DFT results

- V(NMe2)4 adsorbed on α-cristobalite SiO2(101) with 4.9 single silanols per nm², molecular adsorption, coverage 0.61 nm⁻²: rev-vdW-DF2//r2SCAN+rVV10 (remark: the same calculation in r2SCAN+rVV10 missed its lab check; at best metastable, as a reacted form is lower in r2SCAN+rVV10) adsorbate binding energy Eb (more negative = stronger binding) -0.87 eV
- MoO2Br2 adsorbed on Si-terminated t-MoSi2(112): optB88-vdW//rev-vdW-DF2 (remark: the same calculation in rev-vdW-DF2 missed its lab check; some starts fell apart, so it may be short-lived) adsorption energy ΔE_ads (exothermic negative) -3.10 eV, formation energy taking Mo(s), HBr(g), H2O(g) and H2(g) as the reference states -4.07 eV
- Mo(PF3)6 adsorbed on Mo(110) precovered with 6.8 O per nm², 1.75 nm² cell: optB88-vdW//rev-vdW-DF2 (remark: the same calculation in rev-vdW-DF2 missed its lab check on clean surfaces) adsorption energy ΔE_ads (exothermic negative) -0.88 eV, weakening of adsorption relative to the clean surface (positive if weaker) -0.23 eV
- Hf(OEt)4 adsorbed on amorphous Si3N4 with 4.3 NH2 and 4.3 NH per nm², molecular adsorption, coverage 0.43 nm⁻²: HSE06-D3//r2SCAN+rVV10 (remark: not checked against measurements; one small patch, and a learned potential made the glass; counts from the monomer, though the vapour can be largely dimers; the surface is metastable, as it has a lower form) adsorbate binding energy Eb (more negative = stronger binding) -2.26 eV
- XeF2 adsorbed on F-terminated Si(100)-(2×1) with one F per dimer atom, molecular adsorption, coverage 0.85 nm⁻²: r2SCAN+rVV10 (remark: not checked against measurements; at best metastable, as a reacted form is lower in r2SCAN+rVV10) adsorbate binding energy Eb (more negative = stronger binding) -0.66 eV
- WF6 on aminated monoclinic-phase HfO2(001), 3.8 μ₂-NH2 and 3.8 μ₂-OH per nm², molecular adsorption, coverage 0.95 nm⁻²: RPBE-D3//r2SCAN+rVV10 (remark: not checked against measurements; the surface is metastable, as it has a lower form; at best metastable, as a reacted form is lower in r2SCAN+rVV10) adsorbate binding energy Eb (more negative = stronger binding) -0.51 eV
- CH3NH2 adsorbed on Ru(10-11): rev-vdW-DF2 (remark: this method missed its lab check) adsorption energy ΔE_ads (exothermic negative) -1.42 eV, ΔEf (vs. CH4(g), NH3(g), H2(g)) -0.39 eV
- Al(CH3CH(CH2)CH3)2(acac) adsorbed on Al-terminated RuAl(100), acac: acetylacetonate: RPBE//rev-vdW-DF2 (remark: the same calculation in rev-vdW-DF2 missed its lab check) adsorption energy ΔE_ads (exothermic negative) -0.70 eV, formation energy taking Al(s), CH4(g), H2O(g) and H2(g) as the reference states 10.22 eV
- CH2F2/NiAl(110) adsorption system with a bare substrate, molecular adsorption, coverage 1.08 nm⁻²: vdW-DF2 (remark: the same calculation in r2SCAN+rVV10 missed its lab check) adsorbate binding energy Eb (more negative = stronger binding) -0.21 eV
- HF adsorbed on Ge(100)-(2×1), with one OH and one H on each dimer, and every OH on the same side of the row, coverage 0.78 per nm², intact: RPBE-D3//r2SCAN+rVV10 (remark: not checked against measurements) adsorbate binding energy Eb (more negative = stronger binding) -0.66 eV
- CH3F on H-terminated Si0.5Ge0.5(100)-(2×1), with one H per dimer atom, molecular adsorption, coverage 0.82 nm⁻²: ωB97M-V//r2SCAN+rVV10 (remark: not checked against measurements; one random arrangement of the alloy) adsorbate binding energy Eb (more negative = stronger binding) -0.28 eV
- SiMe3Cl adsorbed on amorphous Al2O3 with 7.2 F per nm², molecular adsorption, coverage 0.90 nm⁻²: r2SCAN+rVV10 (remark: not checked against measurements; one small patch, and a learned potential made the glass; the surface is metastable, as it has a lower form) adsorbate binding energy Eb (more negative = stronger binding) -1.01 eV
- aniline adsorbed on Co(0001), with a full layer of H in fcc hollows, molecular adsorption, coverage 1.19 nm⁻²: vdW-DF2 (remark: not checked against measurements) adsorbate binding energy Eb (more negative = stronger binding) -0.56 eV
- Hf(NEtMe)4 adsorbed on amorphous InGaZnO4 with 6.9 OH per nm², molecular adsorption, coverage 0.43 nm⁻²: r2SCAN+rVV10 (remark: not checked against measurements; one small patch, and a learned potential made the glass; the surface is metastable, as it has a lower form; at best metastable, as a reacted form is lower in r2SCAN+rVV10) adsorbate binding energy Eb (more negative = stronger binding) -2.59 eV
- H2O2 on hydroxylated monoclinic ZrO2(-111) with 4.5 bridging OH per nm², molecular adsorption, coverage 0.75 nm⁻²: r2SCAN+rVV10 (remark: not checked against measurements; at best metastable, as a reacted form is lower in r2SCAN+rVV10; a bond of the surface opens) adsorbate binding energy Eb (more negative = stronger binding) -1.42 eV
- AlCl3/In0.5Ga0.5As(110) adsorption system with a bare substrate, molecular adsorption, coverage 0.69 nm⁻²: RPA+rSE@PBEsol//r2SCAN+rVV10 (remark: not checked against measurements; the alloy is an ordered stand-in; counts from the monomer, though the vapour can be largely dimers) adsorbate binding energy Eb (more negative = stronger binding) -2.12 eV
- atomic Cl adsorbed on 4H-SiC(0001), with one H on each top Si atom, coverage of 1.02 nm⁻²: RPBE-D3//r2SCAN+rVV10 (remark: not checked against measurements; at best metastable, as a reacted form is lower in r2SCAN+rVV10; a bond of the surface opens) adsorbate binding energy Eb (more negative = stronger binding) -0.01 eV, Ead referenced to 0.5 Cl2 1.28 eV
- C2H2 on Ni/Si-terminated NiSi(111): optB88-vdW//rev-vdW-DF2 (remark: the same calculation in rev-vdW-DF2 missed its lab check) adsorption energy ΔE_ads (exothermic negative) -2.72 eV, formation energy relative to CH4(g) and H2(g) 1.71 eV
- PH3/β-Mo2N(001) adsorption system, bare surface, molecular adsorption, coverage 0.69 nm⁻²: r2SCAN+rVV10 (remark: this method missed its lab check; the surface is metastable, as it has a lower form; at best metastable, as a reacted form is lower in r2SCAN+rVV10) adsorbate binding energy Eb (more negative = stronger binding) -1.29 eV
- CH3 on Co/Si-terminated CoSi2(110): r2SCAN+rVV10//rev-vdW-DF2 (remark: the same calculation in rev-vdW-DF2 missed its lab check) adsorption energy ΔE_ads (exothermic negative) -2.22 eV, formation energy relative to CH4(g) and H2(g) 0.12 eV